First-principles data

ordered GeS0.5Se0.5 in R-3m
functional: DFT-PBEsol
average volume per atom: 20.2 Å^3/atom